| Crystal | Symmetry | System | Theory | Surface energy γ [J/m²] | expt. |
|---|---|---|---|---|---|
| cubic antiperovskite Mn3CuN | - | (100) surface | r2SCAN | 1.56 | - |
| monoclinic CaBiO2Cl | P2_1/m | (001) surface | r2SCAN+rVV10 | 0.45 | - |
| hexagonal ZrNiP | P6_3/mmc | (10-12) surface, NM calculation | r2SCAN | 1.85 | - |
| L12 Cu3Al | Pm-3m | (111) surface | r2SCAN | 1.47 | - |
| MgRuSi | Pnma | (100) surface | r2SCAN | 1.71 | - |
| antiperovskite Ba3SnO | Pm-3m | (110) surface, terminated at a different atomic plane | PBE | 0.73 | - |
| CrB-type ZrPt | - | (110) surface | r2SCAN | 1.92 | - |
| tetragonal CeOs2B2C | I4/mmm | (001) surface | r2SCAN | 1.83 | - |
| hexagonal ScAgSn | P6_3mc | (0001) surface | r2SCAN | 1.27 | - |
| B2 ScPt | Pm-3m | (211) surface | r2SCAN | 1.40 | - |
| cubic Zr3Zn | Pm-3m | (100) surface | r2SCAN | 1.69 | - |
| B2 TiNi | - | (211) surface, NM calculation | r2SCAN | 1.95 | - |
| orthorhombic NbMoIr2 | Pmm2 | (011) surface | r2SCAN | 2.63 | - |
| monoclinic BiMgO2Cl | P2_1/m | (001) surface | r2SCAN+rVV10 | 0.43 | - |
| cubic ScNi | Pm-3m | (111) surface, NM calculation | r2SCAN | 1.66 | - |
| Au3Cd | I4/mmm | (114) surface | r2SCAN | 0.83 | - |
| orthorhombic VWMo | Fmm2 | (010) surface | r2SCAN | 3.16 | - |
| trigonal Li3Nd2ErSe2S4 | P-3m1 | (01-14) surface | r2SCAN | 0.46 | - |
| ScNbOs2 | Fm-3m | (331) surface | r2SCAN | 2.96 | - |
| CsCl-type ZrZn | - | (211) surface | r2SCAN | 1.90 | - |
| cubic Laves phase LaOs2 | - | (111) surface | r2SCAN | 1.33 | - |
| tetragonal Ti4ReAl3 | I4/mmm | (101) surface | r2SCAN | 2.10 | - |
| CsCl-type ScCo | - | (110) surface | r2SCAN | 1.98 | - |
| antiperovskite YPd3B | - | (111) surface | r2SCAN | 1.29 | - |
| hexagonal ScCuSn | P6_3mc | (0001) surface | r2SCAN | 1.55 | - |
| monoclinic Bi2OCl2F2 | C2/m | (20-1) surface | r2SCAN+rVV10 | 0.26 | - |
| orthorhombic WMoB | Cmcm | (150) surface | r2SCAN | 3.12 | - |
| fluorite CaF2 | - | (110) surface | r2SCAN | 0.66 | CaF2 (fluorite, Fm-3m): surface energy = 0.45 J/m² (controlled cleavage) |
| monoclinic Ca2TiO4 | P2_1/c | (010) surface | r2SCAN | 0.91 | - |
| cubic LuNbOs2 | Fm-3m | (110) surface | r2SCAN | 2.42 | - |
| cubic TaIr | Pm-3m | (211) surface | r2SCAN | 0.64 | - |
| cubic Zr6AgAu | Pm-3 | (100) surface | r2SCAN | 1.81 | - |